Task: estimate the LAK with a full core hole on r²SCAN geometries result for an O atom (neighbours Ga at 1.92 Å (which has 4 O), In at 2.19 Å (5 O), In at 2.23 Å (5 O), Zn at 2.23 Å (4 O); 3.85 Å from the defect) at an O vacancy (charge 0; the missing O was bonded to 2 Ga and 1 Zn; nearest metals Ga at 2.1 Å, Ga at 2.4 Å, Zn at 2.6 Å, In at 3.6 Å and In at 3.6 Å) in a-InGaZnO4 at a low density of 4.75 g/cm³ (1 eV broadening, energies calibrated against the measured ZnO peak) (remark: such values missed their lab check; a learned potential made the glass).
Answer: onset of the O K-edge absorption (where the cross-section reaches 0.25 Mb) 531.62 eV, centroid of the O K-edge absorption (over 528 to 548 eV) 538.28 eV, peak energy of the O K-edge absorption (1st of 4 peaks) 534.0 eV, peak energy of the O K-edge absorption (2nd of 4 peaks) 537.2 eV, peak energy of the O K-edge absorption (3rd of 4 peaks) 538.9 eV and peak energy of the O K-edge absorption (4th of 4 peaks) 545.6 eV

Task: estimate the DFT (PBEsol) result for the band of the Si-Si stretch of SiH bonded to two Cl and Si (mixed with the motion of the slab's own bonds; symmetric Si-Cl stretch of Cl bonded to Si; one mode per cell) at the reacting site after the step SiH2Cl2(g) → SiHCl2* + H* (at the two atoms of one dimer (bare Si and bare Si)) on clean Si0.25Ge0.75(001)-2×1 (2.5 nm² cell) (remark: not checked against measurements; the product may have lower forms; rough, from few k-points).
Answer: infrared intensity (per cell, summed over both in-plane directions) 4.0 km/mol

Task: estimate the DFT-LDA result for a 5-layer stack of WSe2 in AbA CaC BcB CaC AcA stacking (stacking notation starts at the bottom, capitals mark anions) (remark: not checked against measurements; the LDA lacks long-range dispersion).
Answer: interlayer binding energy (per interface) 12.69 meV/Å²

Task: estimate the unimolecular rate theory on ωB97M-V//PBE0-D3(BJ) result for gaseous RuF3 (10 Pa in N2 diluent (100 Pa)) (remark: this method missed its lab check on main-group rates; spin-orbit coupling is treated only roughly).
Answer: log10 of an upper bound on the total one-step unimolecular decomposition rate in s⁻¹ (100 °C) -30.1, log10 of an upper bound on the total one-step unimolecular decomposition rate in s⁻¹ (200 °C) -21.2, log10 of an upper bound on the total one-step unimolecular decomposition rate in s⁻¹ (300 °C) -15.5 and log10 of an upper bound on the total one-step unimolecular decomposition rate in s⁻¹ (400 °C) -11.5

Task: estimate the PBEsol + Boltzmann transport with a constant mean free path result for Al5Mo [R-3c] (r2SCAN-relaxed structure) (remark: the same calculation in r2SCAN missed its lab check).
Answer: ordinary weak-field Hall coefficient at 295 K (negative if electron-like) (field along a) -3.72 ×10⁻¹⁰ m³/C, ordinary weak-field Hall coefficient at 295 K (negative if electron-like) (field along c) -3.75 ×10⁻¹⁰ m³/C and ordinary weak-field Hall coefficient at 295 K (negative if electron-like) (averaged over directions) -3.73 ×10⁻¹⁰ m³/C

Task: estimate the PBEsol (partly with r²SCAN force constants) + T-matrix and Boltzmann transport result for a scandium-on-indium substitution in InAs (indium monoarsenide) (neutral, defect concentration 1 × 10²⁰ cm⁻³) (remark: the same calculation in r2SCAN missed its lab check; the host's gap nearly or wholly closes in this functional).
Answer: mean phonon-defect scattering rate from the force-constant change alone (0.5 THz) 0.26 ns⁻¹, mean phonon-defect scattering rate from the force-constant change alone (1 THz) 12 ns⁻¹, mean phonon-defect scattering rate from the force-constant change alone (1.5 THz) 41 ns⁻¹ and mean phonon-defect scattering rate from the force-constant change alone (2 THz) 20 ns⁻¹

Q: What does B2GP-PLYP-D3(BJ)//ωB97X-D3(BJ) give for the process InCl3(CO)(g) + e⁻ → InCl2(CO)(g) + Cl⁺(g) + 2e⁻ (remark: not checked against measurements)?
A: The thermochemical threshold energy at 0 K is 16.66 eV.

Task: estimate the HSE06 hybrid DFT result for a Si dangling bond with three Si back-bonds in the near-interface region of Si(001) covered by Si2N2O (1.0 Å into the Si from interface 2, total charge +1, reaction: Si-H + H in a bond of the channel → bare Si + H2) (remark: one path at one site in one model; the H2 is bound to the site; this method missed its lab check).
Answer: energy of the transition state relative to the neutral dangling bond alone, H2 in the gas and a hole at the valence edge of Si 0.48 eV and energy of the final state relative to the neutral dangling bond alone, H2 in the gas and a hole at the valence edge of Si 0.18 eV

Task: estimate the r²SCAN + harmonic transition-state theory result for boron interstitial migration in TiSi (titanium monosilicide) [Pnma] (parallel to [010], where diffusion is fastest, B2H6 and H2 partial pressures of 1 bar each, dilute-solution approximation, ignoring compound formation) (remark: not checked against measurements).
Answer: log10 of the permeability in atoms/(m s) (100 °C) -14.4 and log10 of the permeability in atoms/(m s) (400 °C) 4.1

Task: estimate the PBEsol ΔSCF on r²SCAN geometries result for a complex of interstitial hydrogen and a zinc-on-aluminum substitution in alpha-aluminum(III) oxide [R-3c] (charge 0, atom: O with 1 H at 0.99 Å, 3 Al at 1.88 to 2.11 Å and 1 Zn at 2.40 Å, 1.0 Å from the defect) (remark: such values missed their lab check).
Answer: core-level O 1s binding-energy shift (relative to the perfect crystal) 1.70 eV

Q: What does optB88-vdW//rev-vdW-DF2 give for Ta4N5 [I4/m] (remark: not checked against measurements)?
A: The harmonic enthalpy of formation at 298 K (from solid Ta and N2 gas at 1 bar) is -1.265 eV/atom.

Q: What does r²SCAN-D4//ωB97X-D3(BJ) give for the reaction IrHCl(g) + e⁻ → IrCl(g) + H⁻(g) (remark: not checked against measurements)?
A: The thermochemical threshold energy at 0 K is 2.22 eV.

Q: What does r²SCAN+rVV10 give for bis(dimethylamino)dimethylsilane adsorbed on amorphous MoO3 with 4.1 × 10¹⁴ OH/cm² (model of Mo native oxide) (simulation cell cross-section 1.46 nm²) (remark: not checked against measurements; an electron probably moves on adsorption; one patch of a glass that a learned potential made; the adsorbed molecule is an ion)?
A: The molecular adsorption energy (negative if bound) is -1.08 eV.

Q: What does HSE06 hybrid DFT give for interstitial argon in beta-gallium sesquioxide (in the lowest-lying minimum on its diffusion path) (remark: not checked against measurements)?
A: The relaxation volume (charge 0) is 18.3 Å³.

Q: What does r2SCAN meta-GGA give for the 4H polytype of SiC (P6₃mc) with antimony substituted for 2.78% of its carbon atoms (1.3×10²¹ dopants per cm³) (periodically repeated neutral dopants, h site coordinated by 4 Si, r2SCAN lattice constants of the pristine host, site symmetry 3m, no SOC) (remark: not checked against measurements; another form is close in energy, and other methods may prefer it; the valence band edge is ill-defined)?
A: The calculated mean energy of the Sb p level in the gap (above the valence band edge) is 0.11 eV, the calculated bottom of the Sb p level in the gap (above the valence band edge) is -0.55 eV, the calculated top of the Sb p level in the gap (above the valence band edge) is 0.64 eV, the filling of the Sb p level in the gap is 100 % and the share on Sb of the Sb p level in the gap is 31 %.

Q: What does LAK give for B2 PdCu [Pm-3m] (r2SCAN-relaxed structure)?
A: The ballistic conductance per area (across the (001) plane) is 0.742 ×10¹⁵ S/m², the ballistic conductance per area (across the (110) plane) is 0.639 ×10¹⁵ S/m² and the ballistic conductance per area (across the (111) plane) is 0.672 ×10¹⁵ S/m².

Task: estimate the DD-PBE0 result for F on O's site in amorphous In-Ga-Zn oxide (In:Ga:Zn = 5:1:3) (at an O site originally bonded to Zn at 2.06 Å, In at 2.09 Å, In at 2.12 Å, In at 2.46 Å) (remark: a learned potential made the glass; not checked against measurements; one site in one model).
Answer: reaction energy of filling the O vacancy (negative if favourable) (from ½F2, charge 0 when empty and +1 when filled, Fermi level at the conduction band minimum) -4.24 eV

Task: estimate the DD-PBE0 on HSE06 geometries result for a vacancy of Sn in rutile SnO2 [P42/mnm] (charge -3, spin 1/2, about C1 symmetry, nucleus: Sn with 6 O at 1.93 to 2.12 Å, 2.1 Å from the atom with the most spin) (remark: the isotropic part lacks core polarization).
Answer: isotropic ¹¹⁹Sn hyperfine coupling a 155 MHz and axial ¹¹⁹Sn hyperfine coupling b (A∥ = a + 2b) 5.99 MHz

Task: estimate the rev-vdW-DF2//r²SCAN+rVV10 result for an inhibitor layer of phenol (bound by phenol + OH* → C6H5O* + H2O) on OH-terminated amorphous SiO2 (4.1 OH nm⁻²) (simulation cell cross-section 1.45 nm²) (remark: r2SCAN+rVV10 missed its lab check on layers' densities and losses; one patch of a glass that a learned potential made; the slab has a lower form; this layer may not form).
Answer: saturation coverage (until sites run out or further molecules gain over 0.7 eV less than the first) 4.1 molecules per nm²

Task: estimate the DD-PBE0 on HSE06 geometries result for a tin-vacancy complex in Si (elemental silicon) (charge -1, spin 1/2, about C2h symmetry, nucleus: Si with 3 Si at 2.34 to 2.40 Å and 1 Sn at 2.81 Å, 3.8 Å from the atom with the most spin, mean of 2 alike) (remark: sensitive to the k-mesh).
Answer: net spin on the atom (in its Voronoi cell) -0.029 electrons

Q: What does transition-state theory on r²SCAN+rVV10 (no better than guessing on published processes) give for the initial uptake of tetrakis(dimethylamido)hafnium after the inhibitor benzaldehyde (100 Pa; a full layer wherever it stays) on bare W(110) versus amorphous HfO2 with 6.7 OH per nm² (precursor at 10 Pa) (remark: this method missed its lab check on sticking probabilities; first steps on ideal surfaces, not a film's selectivity; one patch of a glass that a learned potential made; this approach missed its lab check on selectivity; uptake on W(110) may be too high)?
A: The log10 of the uptake rate on W(110) over that on HfO2 (150 °C) is -4.4, the log10 of the uptake rate on W(110) over that on HfO2 (250 °C) is -5.6 and the log10 of the uptake rate on W(110) over that on HfO2 (350 °C) is -6.4.

Q: What does r2SCAN meta-GGA give for a Zn atom (bonded to 4 O at 1.93 to 2.03 Å) in In-Ga-Zn oxide (amorphous, 1:1:2 metal atomic ratio) (pristine, quenched model 3) (remark: such values missed their lab check; a learned potential made the glass; the sign means little, as η is near 1)?
A: The quadrupole coupling C_Q of ⁶⁷Zn is -15.1 MHz and the field-gradient asymmetry η is 0.96.

Task: estimate the r²SCAN+rVV10 result for the etch step (*N)2(*NH)Si(OH) + H2O(g) → (*N)2Si(OH)2···*NH2 (H2O adding across the Si-N back bond (to *NH), with a neighbouring group of the surface as the proton's relay) on β-Si3N4(0001) slab capped with 6.0 NH2/nm² and 6.0 NH/nm² (supercell cross-section 1.50 nm²) (remark: not checked against measurements).
Answer: adsorption energy before reaction (negative if bound) -0.56 eV and reaction energy (from the separated reactants to the product) 0.96 eV

Task: estimate the HSE06 ΔSCF on r²SCAN geometries result for a Ga atom (neighbours O at 1.83, 1.83, 1.90 and 1.93 Å; nearest metal Ga at 2.82 Å; 3.17 Å from the defect) at interstitial H (charge +1; as a hydroxyl; nearest metals Ga at 2.5 Å, Ga at 2.5 Å, Ga at 2.7 Å, Ga at 2.8 Å and Ga at 3.1 Å) in amorphous In-Ga oxide (In:Ga = 1:5) (remark: not checked against measurements; a learned potential made the glass; without the cell's charged background, about 0.2 eV higher per unit of positive charge).
Answer: core-level Ga 2p binding-energy shift (relative to its element's mean in the defect-free film) 0.55 eV